1. 2H-NbSe2 (P6_3/mmc, hexagonal), germanium-for-selenium substitution (Ge_Se), 1 in every 16 substituted: HSE06+D3(BJ) substitution energy E_sub 2.20 eV
2. Ga2S3, cobalt-for-gallium substitution (Co_Ga) (6-fold site) in a sheet, 1 in every 16 substituted: HISS (remark: doubtful) electron affinity χ 4.43 eV
3. Ga4Ir2Sc3 (C2/m, monoclinic): PBEsol bulk modulus B 126 GPa
4. NbScO4 (C2/m, monoclinic), (110) facet, thickness t = 11.1 Å: MACE-MPA-0 (machine-learned potential) surface formation energy 0.66 J m⁻²
5. TaAlB (Cmcm), (001) surface, 7.7 Å film: HISS N(E) within ~0.2 eV of EF 0.237 states/eV per atom
6. Ca5SrTe6 (C2/m, monoclinic), selenium-for-tellurium substitution (Se_Te) (site 1 of 2), 1 in every 18 substituted: r2SCAN substitution energy E_sub -0.59 eV
7. InAl3N2As2 (P3m1), (11-20) surface, 7.3 Å film: HSE12s (remark: doubtful: this k-mesh is coarse for a metal) electron affinity χ 4.14 eV
8. Sn5Cu6Au (P-6m2, hexagonal), neutral gold on the tin site (Au_Sn) (site 3 of 3), 36-atom supercell, elemental reference states: HSE06 (remark: doubtful: it includes the strain energy of another functional's geometry) formation enthalpy 0.40 eV
9. AgAu5Pd2 (Pbam, orthorhombic), neutral missing palladium atom (V_Pd), 32-atom supercell: BEEF-vdW N(E) within ~0.4 eV of EF 0.316 states/eV per atom
10. Ga4NiPd3 (R3, rhombohedral), gold-for-nickel substitution (Au_Ni), 1 in every 4 substituted: mBEEF (remark: doubtful: it includes the strain energy of another functional's geometry) substitution energy E_sub -0.03 eV
11. AuSnSbTe3 (P21/m): PBEsol mean atomic volume 28.9 A^3/atom
12. GaNi4Zr2Sb (P-3m1, trigonal), (10-10) facet, thickness t = 7.1 Å: PBEsol surface formation energy 2.35 J m⁻²